* strontium bismuth bromide (Sr3BiBr3) (Pm-3m): GGA-PBEsol (remark: without LO-TO splitting) highest phonon wavenumber at q = 0 (without LO–TO splitting) 155 cm-1
* ordered InP0.8As0.2 (I-4m2): r2SCAN meta-GGA (remark: without LO-TO splitting) highest phonon wavenumber at q = 0 (without LO–TO splitting) 330 cm-1
* tungsten iridium germanide (WIrGe) (F-43m): HISS+SOC (remark: without LO-TO splitting) highest phonon wavenumber at q = 0 (without LO–TO splitting) 223 cm-1
* ditantalum silicide (Ta2Si) (I4/mcm), biaxially strained by +3% in the (001) plane: vdW-DF3-opt2 (remark: without LO-TO splitting) highest phonon wavenumber at q = 0 (without LO–TO splitting) 454 cm-1
* hafnium tantalum titanium silicide (HfTaTiSi6) (P2): PET-OMAD-S (machine-learned potential) (remark: without LO-TO splitting) highest phonon wavenumber at q = 0 (without LO–TO splitting) 383 cm-1
* ordered Cd0.75Hg0.25O (Pm-3m): r2SCAN meta-GGA (remark: without LO-TO splitting) highest phonon wavenumber at q = 0 (without LO–TO splitting) 377 cm-1
* Sr4SbTe2Cl (I4/mmm), biaxially strained by +1.2% in the (100) plane: GGA-PBEsol (remark: without LO-TO splitting) highest phonon wavenumber at q = 0 (without LO–TO splitting) 143 cm-1
* Zr3S3Se2Te (P3m1): HSE06+D3(BJ) (remark: without LO-TO splitting) highest phonon wavenumber at q = 0 (without LO–TO splitting) 351 cm-1
* PtSe (R3m): r2SCAN meta-GGA (remark: without LO-TO splitting) highest phonon wavenumber at q = 0 (without LO–TO splitting) 236 cm-1
* copper zinc lead selenide (Cu2ZnPbSe4) (I-42m): r2SCAN meta-GGA (remark: without LO-TO splitting) highest phonon wavenumber at q = 0 (without LO–TO splitting) 219 cm-1
* CaRu2GeAs (I4mm), biaxially strained by +0.5% in the (100) plane: PET-OMat-S (machine-learned potential) (remark: without LO-TO splitting) highest phonon wavenumber at q = 0 (without LO–TO splitting) 275 cm-1
* calcium iridium hydride (Ca2IrH5) (I4mm): SOGGA (remark: without LO-TO splitting) highest phonon wavenumber at q = 0 (without LO–TO splitting) 1977 cm-1